Computed values

crystal & case & method & remark & result \\
\hline
gas-phase reaction As(NEt2)3 + NH3 → As(NH2)(NEt2)2 + HNEt2 & - & PBE0-D3(BJ) & not checked against measurements & 298 K reaction enthalpy 2.6 kJ mol⁻¹; reaction entropy at 298 K and 1 bar 45 J/(mol K) \\
the gas-phase reaction PtCl2(CO)2 → PtCl2(CO) + CO & - & CCSD(T)//PBE0-D3(BJ) & not checked against measurements & ΔH_r(T = 298 K) 168.6 kJ mol⁻¹ \\
gas-phase reaction SiH2Me2 + NH3 → SiH2Me(NH2) + CH4 & - & r²SCAN-D4//PBE0-D3(BJ) & - & 298 K reaction enthalpy -52.0 kJ mol⁻¹ \\
the gas-phase ligand exchange ZrF4 + Al(C2H5)3 → Zr(C2H5)F3 + Al(C2H5)2F & - & PBE0-D3(BJ)//ωB97X-D3(BJ) & not checked against measurements & ΔH_r(T = 298 K) 15.8 kJ mol⁻¹ \\
the gas-phase protolysis WCl6 + (CH3)2NNH2 → W(CH3N(CH3)NH)Cl5 + HCl & - & PW6B95-D3(BJ)//ωB97X-D3(BJ) & the same calculation in ωB97M-V missed its lab check on transition metals' reaction enthalpies & ΔH_r(T = 298 K) -59.7 kJ mol⁻¹ \\
the gas-phase reaction AlMe2Cl + HF → AlMe2F + HCl & - & CCSD(T)//PBE0-D3(BJ) & - & 298 K reaction enthalpy -24.4 kJ mol⁻¹ \\
gas-phase conversion of MoI4 to Mo(SiH3)I3 via silylation by SiH4 with release of HI & - & PBE0-D3(BJ)//ωB97X-D3(BJ) & not checked against measurements & ΔH_r(T = 298 K) 98.0 kJ mol⁻¹ \\
the gas-phase reaction Hf(MeCp)2(CH3)2 + B(OH)(OSiH3)2 → Hf(OB(OSiH3)2)(MeCp)(CH3)2 + MeCpH & second reactant: a molecular model of boron's hydroxyl; surface modeled: silica; MeCpH: 1-methylcyclopentadiene & ωB97M-V//ωB97X-D3(BJ) & not checked against measurements & ΔH_r(T = 298 K) 3.8 kJ mol⁻¹; Gibbs free energy change for the reaction at 100 °C and 1 bar -3.6 kJ mol⁻¹; Gibbs free energy change for the reaction at 200 °C and 1 bar -4.7 kJ mol⁻¹; Gibbs free energy change for the reaction at 300 °C and 1 bar -5.5 kJ mol⁻¹; Gibbs free energy change for the reaction at 400 °C and 1 bar -6.2 kJ mol⁻¹ \\
the gas-phase reaction Al(EtCp)I2 → AlI2 + EtCp & - & r²SCAN-D4//PBE0-D3(BJ) & not checked against measurements & ΔH_r(T = 298 K) 295.5 kJ mol⁻¹ \\
the gas-phase ligand exchange Al(CH3CH(CH3)O)(CH3)2 + AlCl3 → Al(CH3CH(CH3)O)(CH3)Cl + Al(CH3)Cl2 & - & PW6B95-D3(BJ)//ωB97X-D3(BJ) & not checked against measurements & ΔH_r(T = 298 K) -31.0 kJ mol⁻¹ \\
gas-phase reaction Si(CH3)3(NHSi(CH3)3) + HOSiH2OSiH2OH → Si(CH3)3(OSiH2OSiH2OH) + Si(CH3)3(NH2) & second reactant: a molecular model of a pair of neighbouring silanols; surface modeled: silica & PBE0-D3(BJ)//ωB97X-D3(BJ) & not checked against measurements & ΔH_r(T = 298 K) -54.6 kJ mol⁻¹ \\
gas-phase reaction WF6 + Si(OCH3)(OSiH3)3 → W(OSi(OSiH3)3)F5 + CH3F & second reactant: a molecular model of a methoxy group; surface modeled: silica & r²SCAN-D4//ωB97X-D3(BJ) & not checked against measurements & ΔH_r(T = 298 K) -10.9 kJ mol⁻¹ \\
gas-phase reaction WOCl3 → WCl3 + O & - & CCSD(T)//PBE0-D3(BJ) & not checked against measurements & ΔH_r(T = 298 K) 675.5 kJ mol⁻¹ \\
the gas-phase reaction Co(EtCp)2 → Co(cyclo[C(CH2)CHCHCHCH])(EtCp) + CH3 & - & ωB97M-V//PBE0-D3(BJ) & not checked against measurements; a ground state's spin is unsure & ΔH_r(T = 298 K) 290.5 kJ mol⁻¹ \\
gas-phase ligand exchange SiH2I2 + SiH2Cl2 → SiH2ClI + SiH2ClI & - & r²SCAN-D4//ωB97X-D3(BJ) & not checked against measurements & ΔH_r(T = 298 K) 3.3 kJ mol⁻¹ \\
gas-phase reaction Pt(MeCp)(CH3)3 → Pt(CH3)3 + MeCp & - & ωB97M(2)//PBE0-D3(BJ) & not checked against measurements; far from the other functionals & ΔH_r(T = 298 K) 341.9 kJ mol⁻¹ \\